Calculated properties

| Formula | Case | Theory | Remark | Nuclear quadrupole coupling constant C_Q of ¹⁷O [MHz] | Asymmetry parameter η of the electric field gradient tensor |
|---|---|---|---|---|---|
| amorphous phase of InGaZnO4 (3 K/ps quench) | O atom (bonded to 2 In and 2 Zn at 1.97 to 2.18 Å), quenched, defect-free, sample ID 3 | r2SCAN | such values missed their lab check; a learned potential made the glass | -1.94 | 0.39 |